Formula, Symmetry, Case, Functional, Theoretical widest gap near the Fermi level [eV], Theoretical gap between filled and empty levels [eV]
ordered Hf0.25Zr0.75O2, "P-42m, No. 111", "neutral copper at an interstitial site, 24-site supercell", r²SCAN, 3.209, 0.000